Calculated properties

Formula, Symmetry, System, Functional, Remark, Result, measured
K1 O1, P6_3/mmc, -, GLLB-SC, doubtful, m_h* (harmonic average over directions) 3.965 mₑ, -
2H delafossite AgCoO2, -, -, GLLB-SC, doubtful, m_h* (harmonic average over directions) 5.741 mₑ, -
cubic InP, F-43m, external pressure of 4 GPa, r2SCAN meta-GGA, -, m_h* (harmonic average over directions) 0.188 mₑ, "InP (sphalerite, F-43m) at ambient pressure: hole mass = 0.4 m_e"
ordered ZnTe0.25Se0.75, P-43m, -, vdW-DF-cx, -, m_h* (harmonic average over directions) 0.210 mₑ; G_VRH 22.70 GPa; Hill-averaged Young's modulus 60.39 GPa; highest Γ-point phonon frequency of the simulation cell 212.9 cm^-1; energy relative to the composition-weighted average of ZnSe and ZnTe in their F-43m forms 17.19 meV per atom; ν (Hill average) 0.330, -
Ca4 O3 S1, Pm-3m, -, revPBE+D3(BJ), -, m_h* (harmonic average over directions) 0.752 mₑ; G_VRH 63.46 GPa; Hill-averaged Young's modulus 153.1 GPa; ν (Hill average) 0.206; polycrystalline longitudinal elastic wave velocity v_l 7.449 km/s; S-wave velocity of the polycrystalline material 4.533 km/s, -
cubic BAs, F-43m, uniaxially strained by +3% along [111], PBE+D3(BJ), -, m_h* (harmonic average over directions) 0.241 mₑ; strain energy E_s 12.13 meV per atom; applied uniaxial stress (σ > 0 for tension) 9.388 GPa, -
cristobalite-type BAsO4, I-4, -, DFT-LDA, doubtful, m_h* (harmonic average over directions) 2.086 mₑ, -
Al1 N2 Y1, P3m1, "biaxial ε_∥ = -1%, (0001) plane", rSCAN, -, m_h* (harmonic average over directions) 1.506 mₑ, -
C1 Mg1 N2, R-3m, -, DFT-LDA, -, m_h* (harmonic average over directions) 1.263 mₑ, -
3C-SiC, F-43m, -, rSCAN, -, m_h* (harmonic average over directions) 0.467 mₑ, hole mass = 0.45 m_e (3C)
ordered AlAs0.75Sb0.25, I-42m, -, MS2, -, m_h* (harmonic average over directions) 0.268 mₑ, -
GaAlN2, R3m, -, DFT (PBEsol), -, m_h* (harmonic average over directions) 0.502 mₑ; G_VRH 112.0 GPa; Hill-averaged Young's modulus 282.0 GPa; elastic stiffness coefficient c11 382.9 GPa; elastic stiffness coefficient c12 119.7 GPa, -
Ag1 Sc1 Se2, P-3m1, "biaxial ε_∥ = -0.75%, (0001) plane", AM05, -, m_h* (harmonic average over directions) 0.239 mₑ; strain energy E_s 0.834 meV per atom; average in-plane stress (σ_xx + σ_yy)/2 (tensile > 0) -0.884 GPa, -
K1 O2 Y1, R-3m, -, DFT-LDA, -, m_h* (harmonic average over directions) 1.008 mₑ, -
B1 N1, F-43m, uniaxially strained by +2.4% along [110], DFT-LDA, -, m_h* (harmonic average over directions) 0.556 mₑ; strain energy E_s 9.167 meV per atom; applied uniaxial stress (σ > 0 for tension) 20.82 GPa, -
Co2 Li1 Na1 O4, R-3m, periodic 1/1 multilayer, DFT (PBE), -, m_h* (harmonic average over directions) 3.914 mₑ, -
cubic BaF2, -, -, DFT (PBE), doubtful, m_h* (harmonic average over directions) 3.917 mₑ, -
Al1 As2 B1, R3m, "biaxial ε_∥ = -0.75%, (0001) plane", DFT (PBEsol), doubtful: the gap is so narrow that the bands may be inverted, m_h* (harmonic average over directions) 0.229 mₑ, -
Mg2 N2 Sr1, P-3m1, "biaxial ε_∥ = +0.8%, (0001) plane", DFT (PBE), -, m_h* (harmonic average over directions) 0.365 mₑ; average in-plane stress (σ_xx + σ_yy)/2 (tensile > 0) 1.518 GPa, -
fluorite-type SrCl2, -, -, DFT (PBE), -, m_h* (harmonic average over directions) 1.117 mₑ, -
cubic AlAs, -, external pressure of 2 GPa, r2SCAN meta-GGA, -, m_h* (harmonic average over directions) 0.275 mₑ, -
ordered Mg0.5Zn0.5Te, P6_3mc, -, DFT (PBEsol), -, m_h* (harmonic average over directions) 0.280 mₑ, -
rock-salt NaCl, Fm-3m, at 2 GPa, SCAN, -, m_h* (harmonic average over directions) 1.218 mₑ, -
rock-salt CaO, Fm-3m, -, rev-vdW-DF2, -, m_h* (harmonic average over directions) 0.833 mₑ, -